With PBEsol, we obtain for LuCu2 in Imma (remark: not checked against measurements) a ballistic conductance per area (across the (111) plane) of 0.696 ×10¹⁵ S/m² and a ballistic conductance per area (mean over all planes) of 0.626 ×10¹⁵ S/m². Calculations on D1a WNi4 with HSE06 (remark: not checked against measurements; this method has a lower state, which isn't used) yield a ballistic conductance per area (across the (001) plane) of 0.798 ×10¹⁵ S/m², a ballistic conductance per area (across the (100) plane) of 0.515 ×10¹⁵ S/m², a ballistic conductance per area (across the (110) plane) of 0.517 ×10¹⁵ S/m², a ballistic conductance per area (across the (101) plane) of 0.744 ×10¹⁵ S/m², a ballistic conductance per area (across the (111) plane) of 0.714 ×10¹⁵ S/m² and a ballistic conductance per area (mean over all planes) of 0.630 ×10¹⁵ S/m².